SCAN+rVV10 predicts that a tetragonal GaTi(001) slab in I4₁/amd, no. 141 (film thickness 4.8 Å) has a work function of 4.10 eV. r2SCAN meta-GGA gives the (100) surface of CaNiCN in P4/nmm (8.6 Å film) a work function of 2.81 eV. r2SCAN meta-GGA gives the (110) surface of NbPt2 in I4/mmm (7.2 Å film) a work function of 4.77 eV. DFT (PBEsol) predicts that a rhombohedral AlCoTi₂(112̄0) slab in R3m, no. 160 (film thickness 8.5 Å) has a work function of 3.54 eV. DFT (PBEsol) gives a tetragonal FeBaSi₃(100) slab in I4mm, no. 107 (film thickness 6.4 Å) a work function of 3.33 eV. DFT (PBEsol) gives a neutral As monovacancy (V_As) in a sheet of SrGe₂As₂ (cell size N_atoms = 35) (remark: doubtful) a work function of 4.27 eV. DFT (PBEsol) predicts that a tetragonal La₂NTe(001) slab in P4/nmm, no. 129 (film thickness 9.3 Å) has a work function of 1.78 eV. r2SCAN meta-GGA gives a hexagonal Ir₃Ti₄(101̄0) slab in P6₃/m, no. 176 (film thickness 12.9 Å) a work function of 3.79 eV.